{"formula": "V_O complex with 2 N replacing 2 neighboring O, near the a-HfO2/a-In3GaZn2O8 interface", "case": "0.5 Å deep in a-In3GaZn2O8, measured from interface 1", "xc": "HSE06", "remark": "one site in one model", "net spin moment of the cell at charge +1 [μ_B]": 1, "Hirshfeld spin moment of the N atom carrying the most spin, charge state +1 [μ_B]": 0.79}
{"formula": "adsorbed sulfur atom on freestanding single-layer MoS2 (2H phase) under a biaxial tensile strain of 2%", "xc": "HSE06", "remark": "such sites, shapes and spins missed their lab check", "net spin magnetic moment (q = 0) [μ_B]": 0.0}
{"formula": "oxygen vacancy near the HfO2/Si(001) interface", "case": "HfO2/Si(001) interface 1 (upper Si face), 5.3 Å into the a-HfO2, site coordinated by 3 Hf", "xc": "HSE06", "remark": "one site in one model", "net spin moment of the cell at charge 0 [μ_B]": 0.00, "minimum hafnium–hafnium separation across the vacancy in the 0 charge state [angstrom]": 3.21}
{"formula": "one Bi atom on free-standing monolayer InSe with one Se vacancy in the upper face", "case": "at the transition state for passing through", "xc": "r2SCAN+rVV10", "remark": "the path crosses beside the opening", "net spin magnetization [μ_B]": 1, "shortest Bi–In interatomic distance [angstrom]": 2.86}
{"formula": "near-interface H interstitial in SiO2/Si(110)", "case": "7.7 Å into Si, measured from interface 1, 2 Si bonds (q = +1), 1 Si bonds (q = -1)", "xc": "HSE06", "remark": "one site in one model", "net spin moment of the cell at charge 0 [μ_B]": 1, "shortest bond distance from the H atom, to a neighbouring Si, charge state 0 [angstrom]": 1.601, "intrinsic atomic orbital charge, H atom, q = 0 [e]": -0.11, "Hirshfeld spin moment of the Si atom carrying the most spin, charge state 0 [μ_B]": 0.22}
{"formula": "P on S's site in free-standing monolayer MoSSe (Janus 2H)", "xc": "HSE06", "remark": "such sites, shapes and spins missed their lab check", "net spin magnetic moment (q = -1) [μ_B]": 0.0, "nearest-neighbour P–Mo distance in charge state -1 [angstrom]": 2.43, "QB(P) at q = -1 [e]": -0.46}
{"formula": "O interstitial near the amorphous Al2O3/amorphous InGa3Zn2O8 interface", "case": "1.2 Å into the amorphous Al2O3 from interface 2, bonded to 1 Ga + 1 O + 1 Zn at charge +2, bonded to 2 Al + 1 Zn at charge -2", "xc": "HSE06", "remark": "one site in one model", "net spin moment of the cell at charge -2 [μ_B]": 0.00, "shortest bond distance from the O atom, to a neighbouring Al, charge state -2 [angstrom]": 1.742, "intrinsic atomic orbital charge, O atom, q = -2 [e]": -1.00}
{"formula": "Si on S's site in free-standing monolayer 1T-HfS2", "xc": "HSE06", "remark": "such sites, shapes and spins missed their lab check", "net spin magnetic moment (q = +2) [μ_B]": 0.0, "nearest-neighbour Si–S distance in charge state +2 [angstrom]": 2.33, "h_Si above the outer atomic plane (q = +2) [angstrom]": 0.68, "QB(Si) at q = +2 [e]": 0.54, "net spin magnetic moment (q = 0) [μ_B]": 0.0, "nearest-neighbour Si–S distance in charge state 0 [angstrom]": 2.23}
{"formula": "isolated Cu adatom on an unsupported InSe monolayer", "xc": "HSE06", "remark": "the same atoms are lower as another defect; such sites, shapes and spins missed their lab check", "net spin magnetic moment (q = +1) [μ_B]": 0.0, "nearest-neighbour Cu–Se distance in charge state +1 [angstrom]": 2.40, "h_Cu above the outer atomic plane (q = +1) [angstrom]": 0.43, "QB(Cu) at q = +1 [e]": 0.38, "net spin magnetic moment (q = 0) [μ_B]": 1, "nearest-neighbour Cu–Se distance in charge state 0 [angstrom]": 2.32}
{"formula": "O vacancy with 2 added F atoms near the amorphous SiO2/amorphous InGaZnO4 interface", "case": "3.3 Å deep in a-InGaZnO4, measured from interface 1", "xc": "HSE06", "remark": "one site in one model", "net spin moment of the cell at charge 0 [μ_B]": 0.00}
{"formula": "C on Sn's site in free-standing monolayer 1T-SnS2", "xc": "HSE06", "remark": "such sites, shapes and spins missed their lab check", "net spin magnetic moment (q = -2) [μ_B]": 0.0, "nearest-neighbour C–S distance in charge state -2 [angstrom]": 1.71, "QB(C) at q = -2 [e]": -0.53}
{"formula": "V_O with added N near the a-HfO2/a-InGa3Zn2O8 interface", "case": "5.8 Å deep in a-HfO2, measured from interface 1", "xc": "HSE06", "remark": "one site in one model", "net spin moment of the cell at charge +1 [μ_B]": 0.00, "shortest bond distance from the N atom, to a neighbouring O, charge state +1 [angstrom]": 1.491, "intrinsic atomic orbital charge, N atom, q = +1 [e]": -0.56}